When a Pd_Ta center in LiNbO3-type lithium tantalate is calculated with r2SCAN (remark: the spin is unsure), the on-site magnetic moment of Pd in the -4 charge state, integrated over the PAW sphere is 0.78 μ_B.
When O3 adsorbed on bare ZrN(100) (coverage 0.73 per nm², intact) is calculated with r2SCAN+rVV10 (remark: this method missed its lab check; the program warned about an electronic state; at best metastable, as a reacted form is lower in r2SCAN+rVV10), the electronic adsorption energy ΔE_ads, exothermic negative is -5.98 eV.
We ran DD-r2SCAN on the Mg_B-Mg_B associate in boron nitride (F-43m) (charge-state-specific ground-state geometry) (remark: the pair may not be bound; not checked against measurements) and found that its lowest principal value of the defect elastic dipole, q = -2, Fermi energy at the valence-band maximum (expansion positive) is 45.5 eV, its middle principal elastic dipole moment at charge -2, Fermi level at VBM (sign convention: positive expands the crystal) is 56.1 eV and its highest principal component of the elastic dipole tensor, P_max (charge state -2, Fermi level at the valence band maximum, positive for expansion of the host) is 57.8 eV.
We ran rev-vdW-DF2//r2SCAN+rVV10 on H-covered Ru(10-10) at a coverage of 13.1 H atoms/nm², starting from the clean surface (cell area 0.92 nm²) (remark: r2SCAN+rVV10 missed its lab check on level shifts; r2SCAN+rVV10's magnetism here may be an artefact) and found that its Φ is 5.55 eV and its modification-induced work function change, ΔΦ is 0.53 eV.